Calculated properties

[transition-state theory on rev-vdW-DF2//r2SCAN+rVV10] bare W(110), tetraisopropoxohafnium adsorbed on a full inhibitor layer of acetic acid (bound by AcOH → C2H3O2* + ½ H2; 7.4 per nm²), less one molecule per cell,, 1.48 nm² cell, gas at 10 Pa (remark: not checked against measurements; with estimated vibrations): log10 of the equilibrium fractional coverage by the intact molecule, ignoring reactions (250 °C) = -10.7
[transition-state theory on r2SCAN+rVV10] methylated amorphous SiO2 (a model of SiOCH), with 2.8 Si-CH3 and 1.4 OH per nm², tetrakis(dimethylamido)molybdenum adsorbed, 1.45 nm² cell, gas at 10 Pa (remark: not checked against measurements; one patch of a glass that a learned potential made; the slab may have a lower form): log10 of the equilibrium fractional coverage by the intact molecule, ignoring reactions (250 °C) = -6.3